Calculated properties

crystal, space group, functional, remark, result
Ru3Co2Ni, "P-3m1, No. 164", r²SCAN, -, DOS within ~0.2 eV of EF 1.079 states/eV per atom; near-EF spin polarization 26.09 %; largest on-site spin moment 1.897 μB
Mo7Ru, "Im-3m, No. 229", PBEsol, -, DOS within ~0.2 eV of EF 0.997 states/eV per atom
NiCu3, Pm-3m, PBEsol, doubtful, DOS within ~0.2 eV of EF 0.549 states/eV per atom; average Fermi velocity 4.348 10⁵ m/s
Nb3VN4, "Pm-3m, No. 221", PBE, -, DOS within ~0.2 eV of EF 0.561 states/eV per atom; largest on-site spin moment 1.332 μB